Simulation summary

formula  symmetry  theory  static dielectric constant
tetragonal Na₃SbS₄  -  GGA-PBE  13.3
ScInN₂  Pmmn  DFT-LDA  40.2